First-principles data

amorphous In-Ga-Zn-O (In:Ga:Zn = 1:1:2), In atom (neighbours O at 2.13, 2.17, 2.17, 2.18, 2.21 and 2.31 Å; nearest metal Zn at 3.01 Å; 3.83 Å from the defect) at interstitial H (charge 0; as H on metal; nearest metals Zn at 1.7 Å, Zn at 2.0 Å, Ga at 2.6 Å, Ga at 3.3 Å and In at 3.3 Å) / HSE06 on r²SCAN geometries (remark: a learned potential made the glass; the structure isn't a minimum in HSE06; this method's Ga and In couplings were 30 to 70% too small in two measured radicals; the isotropic part lacks core polarization; this form is never the stable one in HSE06) / ¹¹⁵In isotropic hyperfine coupling constant: -90.9 MHz / A_min(¹¹⁵In) (hyperfine principal value of smallest magnitude): -89.2 MHz / ¹¹⁵In hyperfine interaction along the principal axis of second-strongest coupling: -90.7 MHz / principal hyperfine parameter A_ii of ¹¹⁵In (largest in magnitude): -92.9 MHz
the gas-phase dissociation InCl(OMe)⁻ → In(OMe) + Cl⁻ / ωB97M-V//ωB97X-D3(BJ) (remark: not checked against measurements) / E_diss at 0 K: 1.41 eV
hydroxyl-covered α-Al2O3(0001) surface bearing 15.3 bridging OH groups nm⁻², reaction O-H* + Ir(acac)3 → O-Ir(acac)2* + Hacac (first ligand exchange), 1.37 nm² surface cell / HSE06-D3(BJ)//r²SCAN+rVV10 (remark: r2SCAN+rVV10 missed its lab check on barriers; a higher saddle may lie on the way; crowded by its periodic images) / E_a (relative to the adsorbed state): 1.42 eV / E_b,rev referenced to the adsorbed products: 0.02 eV
a-SiO2 with 4.1 surface OH sites per nm², band of the O-H stretch of OH bonded to Si (2 modes per cell) at the reacting site before the step O-H* + Si(nPr)(OMe)3 → O-Si(nPr)(OMe)2* + MeOH, cell area 1.5 nm² / rev-vdW-DF2 (remark: one small patch, and a learned potential made the glass) / average bond length for the stretching mode: 0.970 Å
parallel bilayer of H-MoTe2 midway between AbA BcB and AbA CaC stacking, bottom-up stacking notation, uppercase anions, clamped-ion calculation with symmetric dual-gate doping and 300 K carriers / LDA (remark: not checked against measurements) / F_el − F_el(AbA BcB) at 3×10¹³ electrons per cm²: 26.10 meV per unit cell
the aqueous cleavage of the In-P bond of InCl2(H2O)-PH2 (a cluster model of InP) by HCl, 3 further explicit waters, etchant at 1 mol/L, its parts already together, a path on which the metal first binds the new group / ωB97M-V/SMD//B3LYP-D4 (remark: this method missed its lab check; includes the metal's uptake of water; the metal may hold too few waters) / ΔE_elec of the reactant complex vs. separated reactants: -48.0 kJ mol⁻¹ / electronic energy change from the separated reactants to the first transition state (forming the In-Cl bond): -38.3 kJ mol⁻¹ / ΔE_elec of Int1 (incoming non-aqua ligand coordinated to the metal, bond not yet cleaved) relative to infinitely separated reactants: -70.9 kJ mol⁻¹ / TS2 electronic energy (H transfer, vs. free reactants): -16.4 kJ mol⁻¹ / electronic energy of the second intermediate (bond intact, new non-water ligand on the metal) relative to separated reactants: -85.4 kJ mol⁻¹ / electronic energy of the third transition state (In–P bond breaking) with respect to the separated reactants: -69.5 kJ mol⁻¹
amorphous In-Ga-Zn-O (In:Ga:Zn = 5:1:3), O atom (bonded to 2 In and 2 Zn at 1.99 to 2.23 Å) (the higher in coupling of 2 such), sample 4, generated by quenching, no defect introduced / r²SCAN (remark: such values missed their lab check; a learned potential made the glass) / ¹⁷O QCC (C_Q): 2.93 MHz / η (EFG): 0.39
gas-phase dissociation MnMe(CO)2⁺ → Mn(CO)2⁺ + CH3 / ωB97M-V//ωB97X-D3(BJ) (remark: not checked against measurements) / E_diss at 0 K: 2.22 eV
gaseous S2, name: disulfur / B2GP-PLYP-D3(BJ)//ωB97X-D3(BJ) (remark: not checked against measurements) / VIE: 9.39 eV / VEA: 1.36 eV / anion VDE: 1.67 eV
bare W(110), reaction AlMe2(OiPr) → AlMe(OiPr)* + Me* (AlMe2(OiPr) = isopropoxodimethylaluminium) at a full inhibitor layer of butanethiol (bound by BuSH → C4H9* + S* + ½ H2; 2.7 per nm²), 1.48 nm² cell, gas at 10 Pa / transition-state theory on r²SCAN+rVV10 (remark: not checked against measurements; from a constrained structure, not a true saddle; the inhibitors move aside, over an unknown barrier; the top may be a constrained point on the way into the layer; with estimated vibrations) / log10 of the prefactor of the reaction from the adsorbed state in s⁻¹ at 250 °C: 13.5 / log10 of the surface reaction rate constant relative to the adsorbed state, k in s⁻¹, T = 250 °C: 6.2
NbB2 [P6/mmm], Ru migration by the vacancy mechanism, on Nb's site, paired with a vacancy of Nb / PBEsol on r²SCAN geometries (remark: not checked against measurements; an upper bound; a lower path may be missing; activation energies built on it missed their lab check) / migration barrier within the (001) plane: 5.00 eV / E_m (3D), upper bound: 7.98 eV / E_saddle,max (solute hops) − E_min (solute–vacancy pair): 2.87 eV
β-silicon nitride, interstitial titanium atom (Ti_i), charge 0, spin 1, about Ci symmetry, nucleus: Si with 4 N at 1.74 to 1.76 Å, 2.71 Å from the atom with the most spin, mean of 2 alike / DD-PBE0 on HSE06 geometries (remark: this charge is never the stable one; the isotropic part lacks core polarization) / A_iso(²⁹Si): 11.2 MHz / ²⁹Si dipolar hyperfine coupling T (A∥ = a_iso + 2T): 1.09 MHz
reaction Ru(PhEt)(chd)* → Ru(cyclo[C(CHCH3)CHCHCHCHCH])(chd)* + H* on Ru(0001) precovered with 7.5 O per nm², 1.59 nm² cell, PhEt: ethylbenzene, chd: 1,3-cyclohexadiene / RPBE//rev-vdW-DF2 (remark: any barrier to entering the layer is left out) / transition-state energy relative to the gas-phase reactant: 1.51 eV
gas-phase reaction [GaH2(OiPr)]2 → 2 GaH2(OiPr) / PBE0-D3(BJ) (remark: not checked against measurements) / enthalpy of dissociation at 298 K: 188.5 kJ mol⁻¹ / ΔS(298 K, 1 bar) for the reaction: 211 J/(mol K)
the reaction SiH3OC(CH3)(CHC(CH3)(O))* → acac* + SiH3* on Ni/Si-terminated NiSi(111), acac: acetylacetonate / harmonic transition-state theory on RPBE//rev-vdW-DF2 (remark: a lower, chelated state may have been missed) / log10 of the forward rate coefficient in s⁻¹ at 200 °C: 8.0 / log10 of the forward rate coefficient in s⁻¹ at 300 °C: 8.7 / log10 of the forward rate coefficient in s⁻¹ at 400 °C: 9.2
cubic gallium arsenide, interstitial nitrogen atom (N_i), charge -1, atom: N with 1 As at 1.84 Å and 2 Ga at 1.87 to 1.91 Å, part of the defect / HSE06 ΔSCF on r²SCAN geometries (remark: such values missed their lab check; one k-point can split like atoms by about 0.3 eV) / ΔE_B(N 1s) relative to N_As (q = 0): -1.99 eV
bare Al(111), Si atom (bonded to N and 3 C) of intact adsorbed SiMe3(NMe2), coverage 0.91 per nm² / r²SCAN ΔSCF on r²SCAN+rVV10 geometries (remark: not checked against measurements) / initial-state part of the Si 2p3/2 shift (relative to Si bonded to N and 3 C in gaseous SiMe3(NMe2), after adding the adsorbate-free surface's work function): 1.76 eV
reaction [PtCl(H2O)3]⁺(aq) ⇌ [PtCl(OH)(H2O)2](aq) + H⁺(aq) / DLPNO-CCSD(T)/CBS//B3LYP-D4 plus ωB97M-V/SMD solvation with no outer waters and a literature proton hydration energy (remark: the same calculation in ωB97M-V/SMD missed its lab check; the method's mean absolute error on like measurements is 4.4 log units) / acidity constant pK_a at 25 °C: 0.7
Rh on Ti's site in amorphous Ti42C17N41, mean over sites / r²SCAN (remark: not checked against measurements; a learned potential made the glass) / E_sub (vs. bulk Rh and bulk Ti): 3.57 eV
N_O defect in a-In-Zn-O (In/Zn = 1/2), averaged over sites, Fermi level at E_C, chemical potentials from ½N2 and ½O2 / r²SCAN (remark: a learned potential made the glass; not checked against measurements, and a related check on crystals missed; a single hole may be bound too weakly) / charged-state formation energy (q = 0): 4.53 eV
gas-phase reaction Mo(CO)5 + SiH3OH → MoH(OSiH3)(CO)5, second reactant: a molecular model of a lone silanol, in its smallest model; surface modeled: silica / PW6B95-D3(BJ)//ωB97X-D3(BJ) (remark: not checked against measurements) / activation enthalpy at 298 K relative to the separated reactants on the singlet surface: 89.1 kJ mol⁻¹
the third transition state in the aqueous cleavage of the Si-N bond of Si(NH2)2F-NHSiH3 (a cluster model of silicon nitride) by F⁻, 3 further explicit waters, etchant at 1 mol/L, associative path; at this point: Si-F forms / ωB97M-V/SMD//B3LYP-D4 / Wiberg bond order between the central Si and the leaving N: 0.68 / central Si atomic charge (IAO): 1.80 e / partial charge on the leaving nitrogen from intrinsic atomic orbital analysis: -1.20 e / Wiberg bond index of the forming Si–F bond: 0.19
bare Mo(110) slab, reaction MoOCl4 → MoOCl4* (between the inhibitors) at a full inhibitor layer of butanethiol (bound by BuSH → C4H9S* + ½ H2; 5.9 per nm²), A = 1.54 nm², P = 10 Pa / transition-state theory on r²SCAN+rVV10 (remark: not checked against measurements; each molecule is taken to wait as the bound ion; from a constrained structure, not a true saddle; the adsorbed precursor is ionized, so this holds only at about one per cell; the inhibitors move aside, over an unknown barrier; the top may be a constrained point on the way into the layer; with estimated vibrations) / log10(r_net / s⁻¹) per site at 250 °C, competing reactions neglected: -10.0 / log10(r_net / s⁻¹) per site at 400 °C, competing reactions neglected: -5.1 / log10(r_net / s⁻¹) per site at 550 °C, competing reactions neglected: -2.7
NF3 adsorbed on bare Ge(100), with buckled dimers (p(2×2)), coverage 0.78 per nm², intact / RPBE-D3//r²SCAN+rVV10 (remark: the same calculation in r2SCAN+rVV10 missed its lab check; at best metastable, as a reacted form is lower in r2SCAN+rVV10) / adsorption energy (negative if bound): -0.05 eV